Calculated properties

Formula	Symmetry	Theory	Magnetic moment [μB/atom]
V3Mn4Al	Pmmm	r²SCAN	0.51